First-principles data

Co4Fe7V (Immm)
functional: r²SCAN
rigidity modulus: 114 GPa
E: 284 GPa

MoW3 (Cmcm)
functional: r²SCAN
rigidity modulus: 152 GPa
E: 393 GPa